DFT results

crystal, space group, system, method, remark, result
Al3V, "I4/mmm, no. 139", "vanadium-on-aluminum antisite defect, D0_22 structure, Wyckoff multiplicity 4, site symmetry -4m2", r²SCAN, -, relaxation volume (108-site supercell) 1.4 Å³; magnetic moment of the antisite V atom 1.34 μB
neutral loss of SiH3 on electron ionization of gaseous PH2(SiH3) (products: PH2⁺ + SiH3 + 2 e⁻), -, -, r2SCAN-D4//ωB97X-D3(BJ), not checked against measurements, thermochemical threshold energy at 0 K 12.98 eV
reaction TeO2(g) + e⁻ → TeO⁺(g) + O(g) + 2e⁻, -, -, B2GP-PLYP-D3(BJ)//ωB97X-D3(BJ), not checked against measurements, thermochemical threshold energy at 0 K 12.92 eV
monoclinic Ga2O3, -, "fluorine dopant on an oxygen site paired with an oxygen vacancy (FO–VO), lowest-energy structure taken separately for each charge", r²SCAN, the pair may not be bound; its two charges lie on unlike sites or axes; not checked against measurements, transition level above valence band (+3/+1) 1.33 eV; pressure coefficient of the transition level's height above the valence band (+3/+1) -19 meV/GPa; pressure coefficient of the transition level's depth below the conduction band (+3/+1) 64 meV/GPa
wurtzite AlN with B on 4.17% of the cation sites, -, "(0001) film at -1% biaxial strain, one quasi-random Al46B2N48 cell, uniform polarization reversal through the layered hexagonal structure", GGA-PBEsol, not checked against measurements, "switching barrier 465.2 meV per formula unit; energy of the reversed state relative to the start, with the dopants left in place 0.0 meV per formula unit"
amorphous In3GaZn2O8 with an amorphous HfO2 overlayer, -, Hf atom (bonded to 6 O at 1.97 to 2.24 Å; 2.5 Å from the defect's centre; 0.6 Å into the amorphous HfO2 from the interface) at an O vacancy (charge +2; 1.6 Å into the amorphous In3GaZn2O8 from the interface) in a stack, HSE06 ΔSCF, atoms' shifts narrowly missed their lab check; one small model of the interface; includes a wider rearrangement of the stack; the frozen core made Hf's shifts 21% too large in test molecules, core-level Hf 4f binding-energy shift (relative to the mean line inside the amorphous HfO2 without the defect) 0.66 eV
gas-phase protolysis Ru(C2H5)Cp(CO)2 + N2H4 → Ru(NH2NH)(C2H5)(CO)2 + CpH, -, -, transition-state theory with Eckart tunneling on ωB97M-V//ωB97X-D3(BJ), "this method missed its lab check on rates; part of the path wasn't followed, so the barrier may be higher", "log10 of the rate constant in cm³ molecule⁻¹ s⁻¹ (100 °C, high-pressure limit) -31.3; log10 of the rate constant in cm³ molecule⁻¹ s⁻¹ (200 °C, high-pressure limit) -27.9; log10 of the rate constant in cm³ molecule⁻¹ s⁻¹ (300 °C, high-pressure limit) -25.7; log10 of the rate constant in cm³ molecule⁻¹ s⁻¹ (400 °C, high-pressure limit) -24.1"
the gas-phase dissociative electron attachment e⁻ + RuI(CO)2 → Ru(CO)2 + I⁻, -, -, CCSD(T)//ωB97X-D3(BJ), not checked against measurements, thermochemical threshold energy at 0 K -0.25 eV
"Si(100)-(2×1), with one H on each dimer atom", -, "etch step (*Si)2SiCl2 → the surface without it + SiCl2(g) (SiCl2 leaving; once the site has reacted with 1 HCl), 1.18 nm² cell", HSE06-D3(BJ)//r2SCAN+rVV10, r2SCAN+rVV10 missed its lab check on barriers; a spin crossing wasn't calculated; the saddle may be that of another motion, "overall barrier (largest rise from any state to a later one, desorption included) 3.75 eV"
isolated system of one neutral arsenic atom and one neutral molybdenum atom, -, "energies in the center-of-mass system, collision at zero impact parameter, lowest state found", scalar-relativistic MP2, not checked against measurements, distance of closest approach (at 1 eV) 1.800 Å; distance of closest approach (at 3 eV) 1.718 Å; distance of closest approach (at 10 eV) 1.572 Å; distance of closest approach (at 30 eV) 1.374 Å; distance of closest approach (at 300 eV) 0.858 Å; distance of closest approach (at 1000 eV) 0.621 Å
reaction Ti(N(CH3)2)3Cp(NH)* → Ti(N(CH3)2)2Cp(NH)* + N(CH3)2* on N/Ti-terminated TiN(100), -, -, harmonic transition-state theory on optB88-vdW//rev-vdW-DF2, the same calculation in rev-vdW-DF2 missed its lab check on barriers, "log10 of the forward rate constant in s⁻¹ (200 °C) 12.6; log10 of the forward rate constant in s⁻¹ (300 °C) 12.6; log10 of the forward rate constant in s⁻¹ (400 °C) 12.6; log10 of the backward rate constant in s⁻¹ (300 °C, per site at unit coverages) -1.6"
the gas-phase reaction SiH2F2 → SiF2 + H2, -, -, optB88-vdW//PBE0-D3(BJ), the same calculation in ωB97M-V missed its lab check on main-group barriers, activation enthalpy at 298 K (one step) 322.9 kJ/mol
substitutional S on the Al site at the Σ5 (210)[001] symmetric tilt grain boundary in L1₂-ordered Al3Sc, -, "substitutional at an Al site 2.9 Å from the GB plane, one solute per 1.12 nm²", r²SCAN, not checked against measurements, segregation energy from a substitutional site in bulk Al3Sc (negative if bound) -0.32 eV
amorphous 5:1:6 indium-gallium-zinc oxide, -, "O atom (of a hydroxyl; neighbours Zn at 2.05 Å (which has 4 O), In at 2.10 Å (6 O), In at 2.54 Å (6 O); H at 0.971 Å; 0.97 Å from the defect) at interstitial H (charge +1; as a hydroxyl; nearest metals Zn at 2.2 Å, Zn at 2.5 Å, In at 2.6 Å, In at 2.7 Å and Ga at 2.9 Å)", LAK with a full core hole on r2SCAN geometries, such values missed their lab check; a learned potential made the glass, shift of the onset of the O K-edge absorption (relative to the same atom without the defect) 2.35 eV; shift of the centroid of the O K-edge absorption (relative to the same atom without the defect) 0.75 eV
α-quartz SiO2, -, "carbon dopant on an oxygen site paired with interstitial hydrogen (C_O–H_i), lowest-energy structure taken separately for each charge", HSE06, not checked against measurements, "change in formation energy at a hydrostatic volume change of -1.5% (charge -1, Fermi level at the valence band top) 42 meV; change in formation energy at a hydrostatic volume change of +1.5% (charge -1, Fermi level at the valence band top) -43 meV; change in formation energy at -2% biaxial strain in the (001) plane (charge -1, Fermi level at the valence band top) 133 meV; change in formation energy at +2% biaxial strain in the (001) plane (charge -1, Fermi level at the valence band top) -145 meV; change in formation energy at -1% strain under uniaxial stress along [100] in the most favourable orientation (charge -1, Fermi level at the valence band top) 23 meV; change in formation energy at +1% strain under uniaxial stress along [100] in the most favourable orientation (charge -1, Fermi level at the valence band top) -62 meV"
Ti3SiC2, "P6_3/mmc, no. 194", "aluminum diffusing by the vacancy mechanism, on the Si sublattice, in a pair with one Si vacancy", PBEsol on r2SCAN geometries, the same calculation in r2SCAN missed its lab check, activation energy of diffusion at a fixed vacancy concentration 1.07 eV
Pt3Ga, "P4/mbm, no. 127", r2SCAN-optimized geometry, r2SCAN + Boltzmann transport with a constant mean free path, not checked against measurements, "transverse orbital magnetoresistance Δρ/ρ (averaged over three axes, with field times mean free path at 100 T nm) 2.1 %; transverse orbital magnetoresistance Δρ/ρ (averaged over three axes, with field times mean free path at 1000 T nm) 52 %; longitudinal orbital magnetoresistance Δρ/ρ (averaged over three axes, with field times mean free path at 100 T nm) 1.1 %; longitudinal orbital magnetoresistance Δρ/ρ (averaged over three axes, with field times mean free path at 1000 T nm) 21 %"
Cu3Pd, "Pm-3m, no. 221", "(001) antiphase boundary, rigid-body shift (1/2)[110]", LDA on r2SCAN geometries, the same calculation in r2SCAN missed its lab check, fault energy -43.0 mJ/m²
the gas-phase reaction GaH2(OMe) → GaH3 + HCHO, -, -, transition-state theory on PBE0-D3(BJ), not checked against measurements; the saddle lies below the separated products, log10 of the high-pressure rate constant in s⁻¹ (200 °C) -2.9; log10 of the high-pressure rate constant in s⁻¹ (300 °C) -0.1; log10 of the high-pressure rate constant in s⁻¹ (400 °C) 1.9
bare Cu(111), -, "C atom (bonded to 3 H and O) of intact adsorbed SiMe3(OMe), coverage 1.14 per nm²", r2SCAN ΔSCF on r2SCAN+rVV10 geometries, not checked against measurements, "core-level C 1s binding-energy shift (relative to C bonded to 3 H and O in gaseous SiMe3(OMe), after adding the adsorbate-free surface's work function) -1.10 eV; initial-state part of the C 1s shift (relative to C bonded to 3 H and O in gaseous SiMe3(OMe), after adding the adsorbate-free surface's work function) 1.22 eV; final-state (screening) part of the C 1s shift (relative to C bonded to 3 H and O in gaseous SiMe3(OMe), after adding the adsorbate-free surface's work function) -2.32 eV"
the gas-phase reaction IrF6 → IrF5 + F, -, -, ωB97M-V//PBE0-D3(BJ), not checked against measurements, reaction enthalpy at 298 K 284.8 kJ/mol
hydroxyl-covered (0001) face of alpha-Al2O3 bearing 15.3 bridged OH groups per square nanometre, -, "Si atom (in C4H12NSi; bonded to 2 H and N, and to O of the surface) of the adsorbed product of the step O-H* + SiH2(NHtBu)2 → O-SiH2(NHtBu)* + tBuNH2, coverage = 0.73/nm2", HSE06 ΔSCF on r2SCAN+rVV10 geometries, not checked against measurements; the product may have lower forms, core-level Si 2p3/2 binding-energy shift (relative to Si bonded to 2 H and 2 N in gaseous SiH2(NHtBu)2) -0.72 eV
the aqueous cleavage of the Si-O bond of Si(OH)2F-OSiH3 (a cluster model of SiO2) by HF, -, "no further explicit waters, etchant at 1 mol/L, an alternative to the lowest path found, associative path", ωB97M-V/C-PCM//B3LYP-D4, this method missed its lab check; the vibrations don't confirm a saddle, Gibbs energy barrier at 25 °C (largest rise from the reactants or any minimum reached first) 101.7 kJ/mol
gaseous Ir(thd)(CO)2, -, "name: dicarbonyl(2,2,6,6-tetramethyl-3,5-heptanedionato)iridium", ωB97M-V//ωB97X-D3(BJ), -, Ir 5d share of the orbital emptied by vertical ionization 77 %; Ir 6s share of the orbital emptied by vertical ionization 19 %; root-mean-square radius of the orbital emptied by vertical ionization 1.3 Å